Simulation summary

| formula | system | functional | remark | result |
|---|---|---|---|---|
| unsupported 6-cation-layer ZrO₂ (001) slab cleaved from the tetragonal P42/nmc phase | planes indexed in a 3.6 Å × 3.6 Å × 5.2 Å cell, peroxide-type O adatom coverage of 2 per 26 Å² cell on each face | PBEsol on r2SCAN+rVV10 geometries | not checked against measurements; the bare film is only metastable | energy change from the bare film (per O added as a peroxide, taking up O2, negative if favorable) 0.219 eV |
| substrate-free Hf₀.₅Zr₀.₅O₂ film with a thickness of 6 cation layers, cut parallel to the (010) plane of the polar Pca21 crystal | polar axis along c, alternating Hf and Zr planes, 1 H₂O adsorbed per 27 Å² surface cell on each side | HSE06 on r2SCAN+rVV10 geometries | the same calculation in r2SCAN+rVV10 missed its lab check; the bare film is only metastable | energy change from the bare film (per H2O taken up, negative if favorable) -1.740 eV |
| substrate-free HfO₂ film with a thickness of 6 cation layers, cut parallel to the (010) plane of the polar Pca21 crystal | polarization along c, fluorine substituted for oxygen 2:1 on both surfaces, 1 O replaced per surface per 26 Å² cell | PBEsol on r2SCAN+rVV10 geometries | not checked against measurements; the bare film is only metastable | energy change from the bare film (per O replaced by 2 F, taking up HF and giving off H2O, negative if favorable) -2.431 eV |